When Au(100)|NiO|MgO at −0.4% strain is calculated with our DFT code (r²SCAN), the φ is 3.02 eV, the ordering energy E_order is 117 meV, the stress in the film is 4.02 N/m and the work of separation is 0.767 J/m².

We ran VASP (PBE+U) on Ag(100)|MgO|NiO|MnO and found that its φ is 2.97 eV, its ordering energy E_order is 48.9 meV and its work of separation is 0.378 J/m².

When the −2.5%-strained Os/Co₄/Ag₁ heterostructure is calculated with spin-polarised PBEsol, the φ is 4.70 eV.

We ran spin-polarised PBEsol on rhodium with successive overlayers of Co₃, Rh₁ and Zn₁ (strain +2%) and found that its φ is 4.53 eV and its ideal work of separation of the cap layer is 4.88 J/m².

When Ag(100)|MgO|NiO at −1.4% strain is calculated with PBE+U, the φ is 3.70 eV, the ordering energy E_order is 68.5 meV, the stress in the film is -2.65 N/m and the work of separation is 0.313 J/m².

When platinum with successive overlayers of Co₃, Pd₁ and Cu₁ (strain −2%) is calculated with Quantum ESPRESSO (ultrasoft), the φ is 4.76 eV and the ideal work of separation of the cap layer is 4.02 J/m².

When Mo(100)|MgO|MnO at −2% strain is calculated with VASP (PBE+U), the φ is 2.21 eV, the ordering energy E_order is 16.2 meV and the work of separation is 2.06 J/m².

When platinum (100) with layers of MgO, NiO and MgO (bottom to top) at −1% strain is calculated with our DFT code (PBE), the φ is 3.45 eV, the ordering energy E_order is 126 meV, the stress in the film is -19.3 N/m and the work of separation is 1.69 J/m².